Calculated properties

- the reaction Ru(EtCp)(dmpd)* → Ru(EtCp)* + dmpd* on Ru(0001) precovered with 5.0 O per nm², 1.59 nm² cell, dmpd: 2,4-dimethylpentadienyl: r2SCAN+rVV10//rev-vdW-DF2 (remark: the same calculation in rev-vdW-DF2 missed its lab check on clean surfaces' barriers; the barrier may be too high, as the path starts above the reactants' lowest state; the path may rise further; only an estimate, as no saddle converged) ETS − EIS, with the adsorbed reactant as initial state 2.01 eV, ETS relative to the gas-phase reactant 0.12 eV
- CHC(CF₂)O(ads) → CHC(CF)O(ads) + F(ads) on the Cu(111) surface: optB88-vdW//rev-vdW-DF2 (remark: the same calculation in rev-vdW-DF2 missed its lab check) ETS − EIS, with the adsorbed reactant as initial state 0.54 eV
- the reaction NbCp(CO)* → Nb(CO)* + (Cp)* on Si-terminated NbSi2(10-12): RPBE//rev-vdW-DF2 (remark: the surface itself rearranges; the barrier may be too low, as DFT didn't follow the whole path) ETS − EIS, with the adsorbed reactant as initial state 2.75 eV
- AlCl₂I(a) → AlClI(a) + Cl(a) on the Al-terminated (110) face of Al₃Ti: RPBE//rev-vdW-DF2 ETS − EIS, with the adsorbed reactant as initial state 0.20 eV, ETS relative to the gas-phase reactant -1.06 eV
- the reaction RhCp(CO)2* → Rh(cyclo[CCHCHCHCH])(CO)2* + H* on Rh(111) precovered with 3.8 NH per nm², 1.57 nm² cell: r2SCAN+rVV10//rev-vdW-DF2 (remark: the same calculation in rev-vdW-DF2 missed its lab check on clean surfaces' barriers; the slab's lower magnetic state isn't used) ETS − EIS, with the adsorbed reactant as initial state 0.66 eV, ETS relative to the gas-phase reactant -2.69 eV, coverage-induced shift of the transition-state energy from its clean-surface value, both relative to the gas phase 0.52 eV
- reaction Pt(acac)* → Pt* + acac* on Pt(111), acac: acetylacetonate: RPBE//rev-vdW-DF2 ETS − EIS, with the adsorbed reactant as initial state 1.49 eV
- SiCl₄* dissociation to SiCl₃* and Cl* on NiSi(010) with mixed Ni/Si termination (indexed with b < a < c): rev-vdW-DF2 (remark: this method missed its lab check) ETS − EIS, with the adsorbed reactant as initial state 0.47 eV, ETS relative to the gas-phase reactant 0.08 eV
- CH₃C(CH)OH(ads) → CH₃C(C)OH(ads) + H(ads) on the Ir(211) surface: optB88-vdW//rev-vdW-DF2 (remark: the same calculation in rev-vdW-DF2 missed its lab check) ETS − EIS, with the adsorbed reactant as initial state 0.84 eV